formula; system; functional; remark; result
amorphous ternary oxide containing indium and gallium in a mole ratio of 2 to 1; "O atom (bonded to 1 In and 2 Ga; 3.41 Å from the defect) at interstitial H (charge +1; as a hydroxyl; nearest metals Ga at 2.4 Å, In at 2.6 Å, Ga at 2.8 Å, Ga at 2.9 Å and In at 3.0 Å)"; HSE06 on r2SCAN geometries; "such values missed their lab check; a learned potential made the glass"; C_Q (e²qQ/h) of ¹⁷O 5.27 MHz
amorphous In-Ga oxide (In:Ga = 1:2); "O atom (bonded to 3 In; 3.99 Å from the defect) at interstitial H (charge +1; as a hydroxyl; nearest metals Ga at 2.4 Å, In at 2.8 Å, Ga at 2.8 Å, In at 3.0 Å and Ga at 3.1 Å)"; HSE06 on r2SCAN geometries; "such values missed their lab check; a learned potential made the glass"; C_Q (e²qQ/h) of ¹⁷O 5.79 MHz
amorphous InGaZnO_x (In/Ga/Zn molar ratio 2/1/3); "O atom (bonded to 1 In, 1 Ga and 2 Zn; 3.38 Å from the defect) at interstitial H (charge -1; as a hydroxyl; nearest metals Zn at 2.3 Å, In at 2.5 Å, Zn at 2.6 Å, In at 2.8 Å and In at 2.8 Å)"; LAK on r2SCAN geometries; "such values missed their lab check; a learned potential made the glass; it may ionize in a larger cell; metals trap two of the electrons, and in HSE06 such forms are almost never as stable as charge +1"; C_Q (e²qQ/h) of ¹⁷O 1.30 MHz
amorphous ternary oxide containing indium and zinc in a mole ratio of 2 to 1; "O atom (bonded to 3 In and 1 Zn; 3.57 Å from the defect) at interstitial H (charge -1; as a hydroxyl; nearest metals Zn at 2.5 Å, In at 2.6 Å, In at 2.6 Å, Zn at 2.7 Å and In at 2.9 Å)"; LAK on r2SCAN geometries; "such values missed their lab check; a learned potential made the glass; it may ionize in a larger cell; metals trap two of the electrons, and in HSE06 such forms are almost never as stable as charge +1; includes a lasting rearrangement of the glass"; C_Q (e²qQ/h) of ¹⁷O 1.06 MHz
amorphous InGaZnO_x (In/Ga/Zn molar ratio 3/2/1); "O atom (bonded to 1 In and 2 Ga; 2.85 Å from the defect) at an O vacancy holding one H (charge -1; as H on metal; the missing O was bonded to 1 In and 2 Ga; nearest metals Ga at 1.8 Å, In at 2.4 Å, Ga at 2.8 Å, In at 3.4 Å and Ga at 3.5 Å)"; r2SCAN meta-GGA; "such values missed their lab check; a learned potential made the glass; it may ionize in a larger cell; metals trap two of the electrons, and in HSE06 such forms are almost never as stable as charge +1"; "C_Q (e²qQ/h) of ¹⁷O 5.67 MHz; ηQ 0.10"
amorphous InGaZnO_x (In/Ga/Zn molar ratio 1/3/2); "O atom (bonded to 2 Ga and 2 Zn; to 1 Ga and 2 Zn without the defect; 3.21 Å from the defect) at an O vacancy (charge 0; the missing O was bonded to 2 Ga and 2 Zn; nearest metals Zn at 1.5 Å, Ga at 1.5 Å, Zn at 2.3 Å, Ga at 2.3 Å and Ga at 3.5 Å)"; r2SCAN meta-GGA; "such values missed their lab check; a learned potential made the glass"; "C_Q (e²qQ/h) of ¹⁷O -3.18 MHz; ηQ 0.67"
amorphous InGaZnO_x (In/Ga/Zn molar ratio 2/1/1); O atom (bonded to 2 In and 1 Ga at 1.81 to 2.17 Å), defect-free, quenched sample 8; r2SCAN with semicore states; "such values missed their lab check; a learned potential made the glass"; C_Q (e²qQ/h) of ¹⁷O 4.64 MHz
amorphous InGaZnO_x (In/Ga/Zn molar ratio 5/1/6); "O atom (of a hydroxyl; neighbours Ga at 1.96 Å (which has 5 O), In at 2.18 Å (6 O), Zn at 2.33 Å (5 O); H at 0.974 Å; 0.97 Å from the defect) at interstitial H (charge -1; as a hydroxyl; nearest metals Zn at 2.4 Å, Zn at 2.4 Å, Zn at 2.4 Å, Ga at 2.6 Å and In at 2.7 Å)"; r2SCAN meta-GGA; "such values missed their lab check; a learned potential made the glass; it may ionize in a larger cell; metals trap two of the electrons, and in HSE06 such forms are almost never as stable as charge +1; includes a lasting rearrangement of the glass"; "C_Q (e²qQ/h) of ¹⁷O -6.32 MHz; ηQ 0.61"
amorphous ternary oxide containing gallium and zinc in a mole ratio of 1 to 5; "O atom (bonded to 4 Zn; 3.14 Å from the defect) at an O vacancy (charge 0; the missing O was bonded to 1 Ga and 2 Zn; nearest metals Zn at 1.6 Å, Zn at 1.6 Å, Ga at 2.4 Å, Zn at 2.7 Å and Zn at 2.8 Å)"; r2SCAN meta-GGA; "such values missed their lab check; a learned potential made the glass"; "C_Q (e²qQ/h) of ¹⁷O -2.43 MHz; ηQ 0.57"
amorphous ternary oxide containing indium and zinc in a mole ratio of 1 to 2; "O atom (bonded to 1 In and 3 Zn; to 2 In and 2 Zn without the defect; 1.88 Å from the defect) at an O vacancy holding one H (charge +1; as H on metal; the missing O was bonded to 3 In and 2 Zn; nearest metals Zn at 1.9 Å, In at 2.1 Å, In at 2.5 Å, In at 2.7 Å and Zn at 2.7 Å)"; HSE06 on r2SCAN geometries; "such values missed their lab check; a learned potential made the glass"; C_Q (e²qQ/h) of ¹⁷O 2.92 MHz
amorphous ternary oxide containing gallium and zinc in a mole ratio of 2 to 1; "O atom (bonded to 2 Ga and 1 Zn; 3.03 Å from the defect) at interstitial H (charge -1; as H on metal; nearest metals Ga at 1.6 Å, Zn at 1.8 Å, Zn at 3.0 Å, Ga at 3.4 Å and Ga at 3.4 Å)"; r2SCAN meta-GGA; "such values missed their lab check; a learned potential made the glass; usually not the lowest form at this charge"; "C_Q (e²qQ/h) of ¹⁷O 3.31 MHz; ηQ 0.26"
amorphous ternary oxide containing indium and gallium in a mole ratio of 1 to 1; O atom (bonded to 3 In and 1 Ga at 2.01 to 2.29 Å), defect-free, quenched sample 8; LAK on r2SCAN geometries; "such values missed their lab check; a learned potential made the glass"; C_Q (e²qQ/h) of ¹⁷O -2.49 MHz
amorphous ternary oxide containing gallium and zinc in a mole ratio of 1 to 1; "O atom (neighbours Ga at 1.84 Å (which has 3 O), Ga at 1.90 Å (4 O), Zn at 1.96 Å (4 O); 2.84 Å from the defect) at an O vacancy holding one H (charge +1; as H on metal; the missing O was bonded to 1 Ga and 3 Zn; nearest metals Ga at 1.9 Å, Zn at 2.1 Å, Zn at 2.7 Å, Ga at 2.8 Å and Zn at 3.1 Å)"; HSE06 on r2SCAN geometries; "such values missed their lab check; a learned potential made the glass"; "C_Q (e²qQ/h) of ¹⁷O 6.01 MHz; ηQ 0.53"
amorphous InGaZnO_x (In/Ga/Zn molar ratio 1/4/1); O atom (bonded to 3 Ga at 1.81 to 1.97 Å), defect-free, quenched sample 8; r2SCAN with semicore states; "such values missed their lab check; a learned potential made the glass"; C_Q (e²qQ/h) of ¹⁷O 4.01 MHz
amorphous InGaZnO_x (In/Ga/Zn molar ratio 3/1/1); O atom (bonded to 3 In and 1 Ga at 1.86 to 2.35 Å), defect-free, quenched sample 7; r2SCAN with semicore states; "such values missed their lab check; a learned potential made the glass"; C_Q (e²qQ/h) of ¹⁷O -2.58 MHz
amorphous InGaZnO_x (In/Ga/Zn molar ratio 2/3/1); "O atom (bonded to 2 In and 1 Ga; 2.52 Å from the defect) at an O vacancy holding two H (charge 0; as two H on metals; the missing O was bonded to 1 In, 2 Ga and 1 Zn; nearest metals Ga at 2.0 Å, Ga at 2.2 Å, In at 2.3 Å, Zn at 2.8 Å and Ga at 3.4 Å)"; HSE06 on r2SCAN geometries; "such values missed their lab check; a learned potential made the glass"; C_Q (e²qQ/h) of ¹⁷O 3.55 MHz
amorphous ternary oxide containing indium and gallium in a mole ratio of 3 to 1; "O atom (bonded to 4 In; 3.21 Å from the defect) at an O vacancy holding two H (charge +2; as one H on metal and a hydroxyl; the missing O was bonded to 4 In; nearest metals In at 2.2 Å, In at 2.2 Å, In at 2.2 Å, In at 2.7 Å and In at 3.8 Å)"; LAK on r2SCAN geometries; "such values missed their lab check; a learned potential made the glass"; C_Q (e²qQ/h) of ¹⁷O -1.84 MHz
amorphous InGaZnO_x (In/Ga/Zn molar ratio 1/2/1); O atom (bonded to 2 In and 1 Ga at 1.83 to 2.18 Å), defect-free, quenched sample 5; LAK on r2SCAN geometries; "such values missed their lab check; a learned potential made the glass"; C_Q (e²qQ/h) of ¹⁷O 4.25 MHz
amorphous ternary oxide containing gallium and zinc in a mole ratio of 1 to 2; O atom (bonded to 4 Zn at 1.92 to 2.11 Å), defect-free, quenched sample 7; r2SCAN with semicore states; "such values missed their lab check; a learned potential made the glass"; C_Q (e²qQ/h) of ¹⁷O 1.71 MHz
amorphous ternary oxide containing indium and zinc in a mole ratio of 5 to 1; "O atom (bonded to 4 In; 2.69 Å from the defect) at interstitial H (charge -1; as H on metal; nearest metals In at 1.8 Å, In at 1.9 Å, In at 3.0 Å, In at 3.5 Å and Zn at 3.6 Å)"; HSE06 on r2SCAN geometries; "such values missed their lab check; a learned potential made the glass; usually not the lowest form at this charge"; C_Q (e²qQ/h) of ¹⁷O -1.71 MHz
amorphous ternary oxide containing gallium and zinc in a mole ratio of 5 to 1; O atom (bonded to 2 Ga and 1 Zn at 1.82 to 1.92 Å), defect-free, quenched sample 5; r2SCAN with semicore states; "such values missed their lab check; a learned potential made the glass"; C_Q (e²qQ/h) of ¹⁷O 5.73 MHz
amorphous form of In2O3; "O atom (bonded to 4 In; 2.70 Å from the defect) at an O vacancy (charge +2; the missing O was bonded to 4 In; nearest metals In at 2.4 Å, In at 2.4 Å, In at 2.4 Å, In at 2.5 Å and In at 3.1 Å)"; LAK on r2SCAN geometries; "such values missed their lab check; a learned potential made the glass"; C_Q (e²qQ/h) of ¹⁷O -3.12 MHz
amorphous Ga2O3; "O atom (bonded to 3 Ga; 1.94 Å from the defect) at interstitial H (charge -1; as a hydroxyl; nearest metals Ga at 2.5 Å, Ga at 2.5 Å, Ga at 2.8 Å, Ga at 2.9 Å and Ga at 3.1 Å)"; r2SCAN meta-GGA; "such values missed their lab check; a learned potential made the glass; metals trap two of the electrons"; "C_Q (e²qQ/h) of ¹⁷O 4.84 MHz; ηQ 0.53"
amorphous ternary oxide containing indium and zinc in a mole ratio of 1 to 5; O atom (bonded to 2 In and 2 Zn at 1.95 to 2.49 Å), defect-free, quenched sample 6; r2SCAN with semicore states; "such values missed their lab check; a learned potential made the glass; the sign means little, as η is near 1"; C_Q (e²qQ/h) of ¹⁷O 1.90 MHz
amorphous InGaZnO_x (In/Ga/Zn molar ratio 1/3/6); O atom (bonded to 2 Ga and 1 Zn at 1.84 to 2.09 Å), defect-free, quenched sample 7; r2SCAN with semicore states; "such values missed their lab check; a learned potential made the glass"; C_Q (e²qQ/h) of ¹⁷O 5.61 MHz
amorphous ternary oxide containing indium and zinc in a mole ratio of 1 to 1; "O atom (bonded to 2 In and 2 Zn; 2.70 Å from the defect) (the higher in coupling of 2 such) at an O vacancy with one H 4.6 Å away (charge -1; as H on metal; the missing O was bonded to 3 In and 1 Zn; the metals nearest to the vacant site are In at 1.7 Å, In at 2.3 Å, In at 2.5 Å, In at 2.5 Å and Zn at 3.5 Å)"; r2SCAN meta-GGA; "such values missed their lab check; a learned potential made the glass; it may ionize in a larger cell; metals trap two of the electrons, and in HSE06 such forms are almost never as stable as charge +1"; "C_Q (e²qQ/h) of ¹⁷O -1.66 MHz; ηQ 0.58"
amorphous InGaZnO_x (In/Ga/Zn molar ratio 5/1/3); "O atom (bonded to 4 In; 2.97 Å from the defect) at an O vacancy holding one H (charge +1; as H on metal; the missing O was bonded to 2 In and 2 Zn; nearest metals Zn at 1.9 Å, Zn at 2.0 Å, In at 2.2 Å, In at 2.4 Å and Ga at 3.3 Å)"; HSE06 on r2SCAN geometries; "such values missed their lab check; a learned potential made the glass"; C_Q (e²qQ/h) of ¹⁷O 2.82 MHz
amorphous InGaZnO_x (In/Ga/Zn molar ratio 1/1/2); "O atom (bonded to 1 Ga and 3 Zn; 3.06 Å from the defect) (the lower in coupling of 2 such) at interstitial H (charge -1; as H on metal; nearest metals Zn at 1.6 Å, In at 1.9 Å, Ga at 2.5 Å, Ga at 3.0 Å and Ga at 3.4 Å)"; HSE06 on r2SCAN geometries; "such values missed their lab check; a learned potential made the glass; usually not the lowest form at this charge; includes a lasting rearrangement of the glass"; C_Q (e²qQ/h) of ¹⁷O -2.49 MHz
amorphous ternary oxide containing indium and zinc in a mole ratio of 1 to 3; "O atom (bonded to 1 In and 4 Zn; 2.66 Å from the defect) at an O vacancy holding one H (charge -1; as H on metal; the missing O was bonded to 1 In and 3 Zn; nearest metals Zn at 1.9 Å, Zn at 2.1 Å, Zn at 2.1 Å, In at 2.2 Å and Zn at 3.1 Å)"; HSE06 on r2SCAN geometries; "such values missed their lab check; a learned potential made the glass; it may ionize in a larger cell; metals trap two of the electrons, and in HSE06 such forms are almost never as stable as charge +1"; C_Q (e²qQ/h) of ¹⁷O 1.47 MHz
amorphous ternary oxide containing indium and gallium in a mole ratio of 1 to 5; "O atom (bonded to 1 In and 2 Ga; 3.20 Å from the defect) at interstitial H (charge +1; as a hydroxyl; nearest metals Ga at 2.4 Å, Ga at 2.5 Å, Ga at 2.6 Å, In at 2.8 Å and Ga at 2.8 Å)"; LAK on r2SCAN geometries; "such values missed their lab check; a learned potential made the glass"; C_Q (e²qQ/h) of ¹⁷O 4.75 MHz
amorphous InGaZnO_x (In/Ga/Zn molar ratio 10/1/1); "O atom (bonded to 3 In; 3.04 Å from the defect) at interstitial H (charge -1; as H on metal; nearest metals In at 1.8 Å, Zn at 2.7 Å, In at 2.9 Å, In at 3.3 Å and Ga at 3.3 Å)"; HSE06 on r2SCAN geometries; "such values missed their lab check; a learned potential made the glass; the structure isn't a minimum in HSE06; usually not the lowest form at this charge"; C_Q (e²qQ/h) of ¹⁷O 5.22 MHz
amorphous InGaZnO_x (In/Ga/Zn molar ratio 4/1/1); "O atom (bonded to 2 In, 1 Ga and 1 Zn; 3.35 Å from the defect) at two interstitial H from a split H2 (charge 0; as one H on metal and a hydroxyl; the metals nearest to either H are In at 1.8 Å, In at 2.6 Å, In at 2.6 Å, In at 2.6 Å and In at 2.7 Å)"; r2SCAN meta-GGA; "such values missed their lab check; a learned potential made the glass"; "C_Q (e²qQ/h) of ¹⁷O 1.79 MHz; ηQ 0.32"